First-principles data

Task: estimate the r²SCAN+rVV10//rev-vdW-DF2 result for the surface reaction CNH_ads → CN_ads + H_ads on single-crystal Mo(321) (remark: not checked against measurements).
Answer: reaction energy E_rxn, non-interacting separate adsorbates -0.95 eV

Task: estimate the rev-vdW-DF2 result for the elementary step CH3C(C)CH* + * → CH3CC* + CH* on Ru(10-11) (remark: not checked against measurements).
Answer: reaction energy E_rxn, non-interacting separate adsorbates -0.68 eV

Q: What does r²SCAN+rVV10//rev-vdW-DF2 give for the surface reaction BHCl2_ads → BCl2_ads + H_ads on single-crystal Ir(111) (remark: not checked against measurements)?
A: The reaction energy E_rxn, non-interacting separate adsorbates is -0.72 eV.

Q: What does HSE06-D3(BJ)//r²SCAN+rVV10 give for the reaction Ge2H6 → GeH2(GeH3)* + H* (opening one of the surface's Si-Si bonds) on Si(100)-(2×1):Cl with one Cl per dimer atom (1.18 nm² cell) (remark: not checked against measurements)?
A: The reaction energy from the separated reactants to the adsorbed products is 0.39 eV.

Q: What does optB88-vdW//r²SCAN+rVV10 give for the reaction SiMe3(NMe2) → SiMe3* + NMe2* (opening one of the surface's Si-O bonds; SiMe3(NMe2) = (dimethylamino)trimethylsilane) on α-cristobalite SiO2(101) with 4.9 Cl per nm² (1.63 nm² cell) (remark: not checked against measurements)?
A: The reaction energy from the separated reactants to the adsorbed products is 1.94 eV.

Task: estimate the r²SCAN+rVV10//rev-vdW-DF2 result for the elementary step Rh(CH2CHCH2)(CH2CHCH)* + * → Rh(CH2CHCH2)* + CH2CHCH* on Rh(211) (remark: this method puts whole depositions too far uphill; the slab's lower magnetic state isn't used).
Answer: reaction energy E_rxn, non-interacting separate adsorbates -0.09 eV

Q: What does rev-vdW-DF2 give for the reaction CH3* → CH2* + H* on Si-terminated tetragonal WSi2(112) (remark: not checked against measurements; the surface itself rearranges)?
A: The reaction energy E_rxn, non-interacting separate adsorbates is 0.41 eV.

Q: What does RPBE//rev-vdW-DF2 give for the elementary step Al(CH3)Cl2* + * → AlCl2* + CH3* on Al-terminated RuAl(100) (remark: this method puts whole depositions too far uphill)?
A: The reaction energy E_rxn, non-interacting separate adsorbates is 0.60 eV.

Q: What does rev-vdW-DF2 give for the decomposition of the PO adsorbate to O and P adatoms on mixed Al/Ni-terminated NiAl(110) (remark: not checked against measurements)?
A: The reaction energy E_rxn, non-interacting separate adsorbates is -0.85 eV.

Task: estimate the r²SCAN+rVV10 result for the reaction BuCHCH2 → C6H11* + H* (by C-H scission, with the H going to the surface's N; BuCHCH2 = 1-hexene) on bare TiN(100) (1.16 nm² cell) (remark: not checked against measurements).
Answer: reaction energy from the separated reactants to the adsorbed products 0.05 eV

Task: estimate the RPBE//rev-vdW-DF2 result for the surface reaction ZnF2_ads → ZnF_ads + F_ads on single-crystal W(110) (remark: this method puts whole depositions too far uphill; an adsorbate has partly split).
Answer: reaction energy E_rxn, non-interacting separate adsorbates -0.20 eV

Q: What does RPBE//r²SCAN+rVV10 give for the etch step (*N)3Si(NH2) + HF(g) → (*N)2SiF(NH2) + *NH (HF breaking the Si-N back bond, with a neighbouring group of the surface as the proton's relay) on amorphous Si3N4 functionalized with NH2 (4.3/nm²) and NH (4.3/nm²) (at the Si that starts bonded to N at 1.73, N at 1.73, N at 1.79 and N at 1.79 Å, whose 1.79 Å bond breaks, 1.16 nm² cell) (remark: not checked against measurements; its edge-sharing tetrahedra may be unusually reactive; one patch of a glass that a learned potential made; one site of one small amorphous model; the surface is metastable, as it has a lower form)?
A: The reaction energy from separated reactants to product is -1.66 eV.